Computed values

K2TiO2S (space group C2/c, #15) was studied in r²SCAN, where its magnitude of C_Q(Ti) equals 38.2 MHz, its highest nuclear quadrupole resonance frequency of titanium equals 8.04 MHz, its principal EFG component V_zz at the O site equals 1.13 ×10²¹ V/m², its EFG asymmetry parameter η at the O site equals 0.35, its magnitude of C_Q(O) equals 0.702 MHz and its highest nuclear quadrupole resonance frequency of oxygen equals 0.206 MHz.

Sm2InGe2 (space group P4/mbm, #127) was studied in r²SCAN, where its interband contribution to ε_2 at 0.5 eV equals 30, its interband contribution to ε_2 at 0.75 eV equals 23, its interband contribution to ε_2 at 1 eV equals 26, its interband contribution to ε_2 at 1.25 eV equals 28, its interband contribution to ε_2 at 1.5 eV equals 24 and its interband contribution to ε_2 at 2 eV equals 25.

Within r²SCAN, Ca3LaPd2 (space group Pmc21, #26) is found to have a plasma frequency of 1.99 eV, a root mean square (RMS) electron velocity on the Fermi surface of 2.37 ×10⁵ m/s, a ρ_0λ product of 31.7 ×10⁻¹⁶ Ω m², a lowest Drude plasma frequency of 1.84 eV, a plasma frequency along the direction where it is highest of 2.09 eV and a figure of merit ρλ along the optimal transport axis of 28.0 ×10⁻¹⁶ Ω m².

Within r2SCAN+rVV10, Ag2S3 (space group Fdd2, #43) is found to have an electron effective mass along a of 0.38 mₑ, an electron effective mass m_e* along the b direction of 0.59 mₑ and a m_e*[001] of 2.0 mₑ.

Y12Ni6P (space group Im-3) was studied in r²SCAN, where its principal EFG component V_zz at the P site equals 0.00 ×10²¹ V/m².

Within r²SCAN, Au8Al2Sn (space group C2/m) is found to have a volume per atom of 18.0 Å3/atom.

SrAu4Sn6 (space group I-42m) was studied in r²SCAN, where its partial DOS of Sr 4d states at E_F per eV and Sr atom equals 0.22, its partial DOS of Au 5d states at E_F per eV and Au atom equals 0.056, its partial DOS of Sn 5s states at E_F per eV and Sn atom equals 0.048 and its partial DOS of Sn 5p states at E_F per eV and Sn atom equals 0.33.

LiTlNpSe3 (space group Cmcm, #63) was studied in r2SCAN+rVV10 shifted to the HSE06 gap, where its refractive index n (λ → ∞) equals 2.63, its electronic contribution to the dielectric constant equals 6.91, its refractive index at 589 nm equals 3.01, its long-wavelength birefringence equals 0.187, its birefringence value (Δn) at λ = 589 nm equals 0.330 and its direct optical absorption onset E_onset at 1 μm⁻¹ equals 2.08 eV.